Computed values

Compound  Symmetry  Theory  Average Nb-site bond length (10 nearest neighbors) [Å]
NbW2SiGe5  #8  PBEsol  2.711